DFT results

formula, space group, functional, result
ScMgIr2, #225, r2SCAN, "phonon-limited resistivity at 300 K along the most conductive direction (r2SCAN) 3.55 μΩ·cm; ρ_max/ρ_min over crystal directions in r2SCAN 1.00; Ziman resistivity ρe-ph at T = 77 K (r²SCAN) 0.61 μΩ·cm; r2SCAN relative temperature coefficient of the electron-phonon resistivity, d(ln ρ)/dT, at 300 K 0.361 % per K; τ_Drude(300 K) 26.7 fs; unscreened plasma frequency ωp from the r²SCAN functional 7.19 eV"
TiBeB, #74, r2SCAN, "phonon-limited resistivity at 300 K along the most conductive direction (r2SCAN) 14.74 μΩ·cm; ρ_max/ρ_min over crystal directions in r2SCAN 2.18; ρph(77 K) from Ziman's resistivity formula 1.68 μΩ·cm; r2SCAN relative temperature coefficient of the electron-phonon resistivity, d(ln ρ)/dT, at 300 K 0.437 % per K; r2SCAN Drude scattering time τ at 300 K 11.9 fs; unscreened plasma frequency ωp from the r²SCAN functional 4.55 eV"
Ho2BeAl2B7, #38, r2SCAN, "phonon-limited resistivity at 300 K along the most conductive direction (r2SCAN) 5.55 μΩ·cm; ρ_max/ρ_min over crystal directions in r2SCAN 5.61; Ziman resistivity ρe-ph at T = 77 K (r²SCAN) 0.72 μΩ·cm; relative temperature coefficient of the electron-phonon resistivity, d(ln ρ)/dT, at 300 K 0.534 % per K; r2SCAN Drude scattering time τ at 300 K 20.7 fs; unscreened plasma frequency ωp from the r²SCAN functional 4.53 eV"
ErNi6Si4, P-6m2, r2SCAN, phonon-limited resistivity at 300 K along the most conductive direction (r2SCAN) 17.71 μΩ·cm
Li2RhAs, #216, r2SCAN, "phonon-limited resistivity at 300 K along the most conductive direction (r2SCAN) 40.06 μΩ·cm; ρ_max/ρ_min over crystal directions in r2SCAN 1.00; Ziman resistivity ρe-ph at T = 77 K (r²SCAN) 8.52 μΩ·cm; r2SCAN relative temperature coefficient of the electron-phonon resistivity, d(ln ρ)/dT, at 300 K 0.348 % per K; r2SCAN Drude scattering time τ at 300 K 3.0 fs; unscreened plasma frequency ωp from the r²SCAN functional 6.35 eV"
ScZr2B4C, #166, r2SCAN, phonon-limited resistivity at 300 K along the most conductive direction (r2SCAN) 14.63 μΩ·cm
Ti8C4Bi, #12, r2SCAN, phonon-limited resistivity at 300 K along the most conductive direction (r2SCAN) 29.21 μΩ·cm
DyCuZnSi2, #119, r2SCAN, "phonon-limited resistivity at 300 K along the most conductive direction (r2SCAN) 25.72 μΩ·cm; ρ_max/ρ_min over crystal directions in r2SCAN 1.06; Ziman resistivity ρe-ph at T = 77 K (r²SCAN) 4.36 μΩ·cm; r2SCAN relative temperature coefficient of the electron-phonon resistivity, d(ln ρ)/dT, at 300 K 0.372 % per K; r2SCAN Drude scattering time τ at 300 K 12.9 fs; unscreened plasma frequency ωp from the r²SCAN functional 3.77 eV"
Li2PdAu, #225, r2SCAN, "phonon-limited resistivity at 300 K along the most conductive direction (r2SCAN) 4.00 μΩ·cm; ρ_max/ρ_min over crystal directions in r2SCAN 1.00; Ziman resistivity ρe-ph at T = 77 K (r²SCAN) 0.76 μΩ·cm; r2SCAN relative temperature coefficient of the electron-phonon resistivity, d(ln ρ)/dT, at 300 K 0.367 % per K; τ_Drude(300 K) 21.5 fs; unscreened plasma frequency ωp from the r²SCAN functional 7.55 eV"
YB4, #127, r2SCAN, "phonon-limited resistivity at 300 K along the most conductive direction (r2SCAN) 12.29 μΩ·cm; ρ_max/ρ_min over crystal directions in r2SCAN 1.91; ρph(77 K) from Ziman's resistivity formula 1.56 μΩ·cm; r2SCAN relative temperature coefficient of the electron-phonon resistivity, d(ln ρ)/dT, at 300 K 0.482 % per K; r2SCAN Drude scattering time τ at 300 K 24.0 fs; unscreened plasma frequency ωp from the r²SCAN functional 3.36 eV"
LuScIr2, Fm-3m, r2SCAN, "phonon-limited resistivity at 300 K along the most conductive direction (r2SCAN) 3.64 μΩ·cm; ρ_max/ρ_min over crystal directions in r2SCAN 1.00; Ziman resistivity ρe-ph at T = 77 K (r²SCAN) 0.66 μΩ·cm; r2SCAN relative temperature coefficient of the electron-phonon resistivity, d(ln ρ)/dT, at 300 K 0.357 % per K; τ_Drude(300 K) 89.5 fs; unscreened plasma frequency ωp from the r²SCAN functional 3.87 eV"
Ni3PdSi4, #6, r2SCAN, "phonon-limited resistivity at 300 K along the most conductive direction (r2SCAN) 11.37 μΩ·cm; ρ_max/ρ_min over crystal directions in r2SCAN 1.23; Ziman resistivity ρe-ph at T = 77 K (r²SCAN) 1.59 μΩ·cm; r2SCAN relative temperature coefficient of the electron-phonon resistivity, d(ln ρ)/dT, at 300 K 0.383 % per K; r2SCAN Drude scattering time τ at 300 K 14.7 fs; unscreened plasma frequency ωp from the r²SCAN functional 5.13 eV"
Lu3Sc4MgIr8, P4/mmm, r2SCAN, phonon-limited resistivity at 300 K along the most conductive direction (r2SCAN) 2.56 μΩ·cm
Cu2PdTe3, #194, r2SCAN, "phonon-limited resistivity at 300 K along the most conductive direction (r2SCAN) 48.61 μΩ·cm; ρ_max/ρ_min over crystal directions in r2SCAN 1.43; Ziman resistivity ρe-ph at T = 77 K (r²SCAN) 12.82 μΩ·cm; r2SCAN relative temperature coefficient of the electron-phonon resistivity, d(ln ρ)/dT, at 300 K 0.343 % per K; r2SCAN Drude scattering time τ at 300 K 6.2 fs; unscreened plasma frequency ωp from the r²SCAN functional 3.61 eV"
Ni5Be4Si2, #164, r2SCAN, "phonon-limited resistivity at 300 K along the most conductive direction (r2SCAN) 10.09 μΩ·cm; ρ_max/ρ_min over crystal directions in r2SCAN 1.22; Ziman resistivity ρe-ph at T = 77 K (r²SCAN) 0.91 μΩ·cm; relative temperature coefficient of the electron-phonon resistivity, d(ln ρ)/dT, at 300 K 0.434 % per K; r2SCAN Drude scattering time τ at 300 K 16.4 fs; unscreened plasma frequency ωp from the r²SCAN functional 5.26 eV"
In7GeO12, #148, r2SCAN, "phonon-limited resistivity at 300 K along the most conductive direction (r2SCAN) 11.16 μΩ·cm; ρ_max/ρ_min over crystal directions in r2SCAN 1.07; ρph(77 K) from Ziman's resistivity formula 0.42 μΩ·cm; r2SCAN relative temperature coefficient of the electron-phonon resistivity, d(ln ρ)/dT, at 300 K 0.541 % per K; r2SCAN Drude scattering time τ at 300 K 47.7 fs; unscreened plasma frequency ωp from the r²SCAN functional 2.97 eV"
Y5RhAu9, #107, r2SCAN, "phonon-limited resistivity at 300 K along the most conductive direction (r2SCAN) 21.09 μΩ·cm; ρ_max/ρ_min over crystal directions in r2SCAN 2.70; Ziman resistivity ρe-ph at T = 77 K (r²SCAN) 5.58 μΩ·cm; r2SCAN relative temperature coefficient of the electron-phonon resistivity, d(ln ρ)/dT, at 300 K 0.345 % per K; r2SCAN Drude scattering time τ at 300 K 18.4 fs; unscreened plasma frequency ωp from the r²SCAN functional 3.16 eV"
Sc3O4, #221, r2SCAN, "phonon-limited resistivity at 300 K along the most conductive direction (r2SCAN) 16.97 μΩ·cm; ρ_max/ρ_min over crystal directions in r2SCAN 1.00; ρph(77 K) from Ziman's resistivity formula 0.61 μΩ·cm; r2SCAN relative temperature coefficient of the electron-phonon resistivity, d(ln ρ)/dT, at 300 K 0.493 % per K; r2SCAN Drude scattering time τ at 300 K 14.4 fs; unscreened plasma frequency ωp from the r²SCAN functional 4.48 eV"
antiperovskite Lu3InN, #221, r2SCAN, "phonon-limited resistivity at 300 K along the most conductive direction (r2SCAN) 22.89 μΩ·cm; ρ_max/ρ_min over crystal directions in r2SCAN 1.00; Ziman resistivity ρe-ph at T = 77 K (r²SCAN) 3.73 μΩ·cm; r2SCAN relative temperature coefficient of the electron-phonon resistivity, d(ln ρ)/dT, at 300 K 0.377 % per K; r2SCAN Drude scattering time τ at 300 K 18.7 fs; unscreened plasma frequency ωp from the r²SCAN functional 3.38 eV"
Ti4GeB2N2, #187, r2SCAN, "phonon-limited resistivity at 300 K along the most conductive direction (r2SCAN) 19.25 μΩ·cm; ρ_max/ρ_min over crystal directions in r2SCAN 1.38; Ziman resistivity ρe-ph at T = 77 K (r²SCAN) 1.52 μΩ·cm; relative temperature coefficient of the electron-phonon resistivity, d(ln ρ)/dT, at 300 K 0.461 % per K; r2SCAN Drude scattering time τ at 300 K 9.1 fs; unscreened plasma frequency ωp from the r²SCAN functional 5.03 eV"
Lu3PtAu2Sn3, #44, r2SCAN, "phonon-limited resistivity at 300 K along the most conductive direction (r2SCAN) 21.61 μΩ·cm; ρ_max/ρ_min over crystal directions in r2SCAN 1.05; Ziman resistivity ρe-ph at T = 77 K (r²SCAN) 4.06 μΩ·cm; r2SCAN relative temperature coefficient of the electron-phonon resistivity, d(ln ρ)/dT, at 300 K 0.351 % per K; r2SCAN Drude scattering time τ at 300 K 20.3 fs; unscreened plasma frequency ωp from the r²SCAN functional 3.31 eV"
BaCaAg10, P6/mmm, r2SCAN, "phonon-limited resistivity at 300 K along the most conductive direction (r2SCAN) 8.05 μΩ·cm; ρ_max/ρ_min over crystal directions in r2SCAN 2.63; Ziman resistivity ρe-ph at T = 77 K (r²SCAN) 3.02 μΩ·cm; r2SCAN relative temperature coefficient of the electron-phonon resistivity, d(ln ρ)/dT, at 300 K 0.341 % per K; r2SCAN Drude scattering time τ at 300 K 12.8 fs; unscreened plasma frequency ωp from the r²SCAN functional 5.27 eV"
ScHf4Ag2B8, P3m1, r2SCAN, "phonon-limited resistivity at 300 K along the most conductive direction (r2SCAN) 21.46 μΩ·cm; ρ_max/ρ_min over crystal directions in r2SCAN 1.85; Ziman resistivity ρe-ph at T = 77 K (r²SCAN) 3.48 μΩ·cm; r2SCAN relative temperature coefficient of the electron-phonon resistivity, d(ln ρ)/dT, at 300 K 0.416 % per K; τ_Drude(300 K) 19.6 fs; unscreened plasma frequency ωp from the r²SCAN functional 3.14 eV"
Sc8Bi7Se, #225, r2SCAN, "phonon-limited resistivity at 300 K along the most conductive direction (r2SCAN) 27.97 μΩ·cm; ρ_max/ρ_min over crystal directions in r2SCAN 1.00; ρph(77 K) from Ziman's resistivity formula 4.25 μΩ·cm; r2SCAN relative temperature coefficient of the electron-phonon resistivity, d(ln ρ)/dT, at 300 K 0.363 % per K; r2SCAN Drude scattering time τ at 300 K 22.7 fs; unscreened plasma frequency ωp from the r²SCAN functional 2.78 eV"